Simulation summary

At the PET-OMAD-S (machine-learned potential) level, the (010) facet of IrGaAl4 (space group I41/amd) (d_slab = 10.5 Å) shows a surface energy of 1.34 J/m2.